We ran rev-vdW-DF2 on the reaction Ru(CH2CHCH2)2(cod)* → Ru(cyclo[CCH2CH2CHCHCH2CH2CH])(CH2CHCH2)2* + H* on Ru(0001) precovered with 1.9 CH2CHCH2 per nm² (1.59 nm² cell, cod: 1,5-cyclooctadiene) (remark: the barrier may be too high, as the path starts above the reactants' lowest state) and found that its carbon-hydrogen distance in the activated complex (bond being broken) is 1.34 Å, its TS imaginary mode frequency with a frozen slab (absolute value) is 331 cm⁻¹, its net charge on the adsorbate at the saddle point (Bader partitioning) is -0.42 e and its ΔE_ZPE‡ for the forward reaction is -0.20 eV.

We ran rev-vdW-DF2 on the reaction Rh(CH2CHCHCH2)(Cp)* → Rh(CH2CHCHCH)(Cp)* + H* on Rh(111) precovered with 5.7 NH per nm² (1.57 nm² cell) and found that its carbon-hydrogen distance in the activated complex (bond being broken) is 1.50 Å, its TS imaginary mode frequency with a frozen slab (absolute value) is 864 cm⁻¹, its net charge on the adsorbate at the saddle point (Bader partitioning) is -0.36 e and its ΔE_ZPE‡ for the forward reaction is -0.16 eV.

When the surface reaction CHNH2* → CNH2* + H* on aluminum-terminated D023-ZrAl3(110) is calculated with rev-vdW-DF2, the carbon-hydrogen distance in the activated complex (bond being broken) is 1.73 Å, the TS imaginary mode frequency with a frozen slab (absolute value) is 841 cm⁻¹, the net charge on the adsorbate at the saddle point (Bader partitioning) is -2.00 e and the ΔE_ZPE‡ for the forward reaction is -0.18 eV.

When the reaction Mo((CH3)3CN)2(N(CH3)2)2* → Mo(CH3C(CH2)(CH3)N)((CH3)3CN)(N(CH3)2)2* + H* on Mo(321) precovered with 7.8 H per nm² (1.67 nm² cell) is calculated with rev-vdW-DF2, the carbon-hydrogen distance in the activated complex (bond being broken) is 1.53 Å, the TS imaginary mode frequency with a frozen slab (absolute value) is 1048 cm⁻¹, the net charge on the adsorbate at the saddle point (Bader partitioning) is -1.67 e and the ΔE_ZPE‡ for the forward reaction is -0.14 eV.

We ran rev-vdW-DF2 on the HfSi(210) surface reaction CH3CCHC* → CH2CCHC* + H* (Si-terminated slab, cell edges b < c < a) and found that its carbon-hydrogen distance in the activated complex (bond being broken) is 1.77 Å, its TS imaginary mode frequency with a frozen slab (absolute value) is 952 cm⁻¹, its net charge on the adsorbate at the saddle point (Bader partitioning) is -2.61 e and its ΔE_ZPE‡ for the forward reaction is -0.17 eV.

We ran rev-vdW-DF2 on the reaction Ni(Cp)* → Ni(cyclo[CCHCHCHCH])* + H* on Al-terminated NiAl(100) and found that its carbon-hydrogen distance in the activated complex (bond being broken) is 1.56 Å, its TS imaginary mode frequency with a frozen slab (absolute value) is 1402 cm⁻¹, its net charge on the adsorbate at the saddle point (Bader partitioning) is -2.18 e and its ΔE_ZPE‡ for the forward reaction is -0.22 eV.

When the dissociation of adsorbed CH3OH to adsorbed CH2OH and H on Ir(111) with 1.9 preadsorbed acetylacetonate ligands per nm² (1.61 nm² cell, acac: acetylacetonate) is calculated with rev-vdW-DF2, the carbon-hydrogen distance in the activated complex (bond being broken) is 1.55 Å, the TS imaginary mode frequency with a frozen slab (absolute value) is 788 cm⁻¹, the net charge on the adsorbate at the saddle point (Bader partitioning) is 0.12 e and the ΔE_ZPE‡ for the forward reaction is -0.16 eV.